{"formula": "tetragonal O₂Zr", "case": "point defect Cu_Zr", "xc": "r²SCAN", "remark": "this charge state isn't settled", "Q_Bader(Cu), q = +7 [e]": 1.37, "Q_Bader(Cu), q = +6 [e]": 1.38, "Q_Bader(Cu), q = -1 [e]": 1.45, "Q_Bader(Cu), q = -2 [e]": 1.24, "Q_Bader(Cu), q = -3 [e]": 0.81}
{"formula": "rhombohedral BaO₃Ti", "case": "point defect Cu_Ti", "xc": "r²SCAN", "Q_Bader(Cu), q = -1 [e]": 1.43, "Q_Bader(Cu), q = -2 [e]": 1.24, "Q_Bader(Cu), q = -3 [e]": 0.88}
{"formula": "ordered Ge₀.₂₅Si₀.₇₅", "sg": "P4̄m2, tetragonal", "case": "point defect Cu_Si, an ordered alloy, on the 2g site with 2 Si + 2 Ge neighbours at a mean 2.38 Å", "xc": "r²SCAN", "remark": "may be far off, from a poor partition", "Q_Bader(Cu), q = 0 [e]": -0.22, "Q_Bader(Cu), q = -1 [e]": -0.23, "Q_Bader(Cu), q = -2 [e]": -0.25}
{"formula": "ordered Hf₀.₅Zr₀.₅O₂", "sg": "P2₁, monoclinic", "case": "point defect Cuᵢ, an ordered alloy", "xc": "r²SCAN", "Q_Bader(Cu), q = +3 [e]": 1.19, "Q_Bader(Cu), q = +2 [e]": 1.03, "Q_Bader(Cu), q = +1 [e]": 0.67, "Q_Bader(Cu), q = -1 [e]": -0.03}
{"formula": "CuCl₂(001) facet", "case": "top Cu atom (originally bonded to 4 Cl) carrying 2 CH3 (the surface has 2 Cl fewer), 1.67 nm² cell", "xc": "r2SCAN+rVV10", "remark": "a lower magnetic state may exist; a state may be metastable; an electron also moves, which the equation doesn't show; its electronic state is in doubt", "Bader net atomic charge (NAC) of Cu [e]": 0.77, "overall QTAIM (Bader) charge of the ligands [e]": -0.16, "Δz of the Cu atom (positive outward) [Å]": 0.48, "shortest bond distance from the Cu atom to the surface [Å]": 2.31, "number of surface bonds retained by the Cu atom": 2}
{"formula": "4H-CSi", "sg": "P6₃mc, hexagonal", "case": "point defect Cu_Si, on the 2b site with 4 C neighbours at a mean 1.89 Å", "xc": "r²SCAN", "Q_Bader(Cu), q = 0 [e]": 0.70, "Q_Bader(Cu), q = -1 [e]": 0.68, "Q_Bader(Cu), q = -2 [e]": 0.61, "Q_Bader(Cu), q = -3 [e]": 0.47}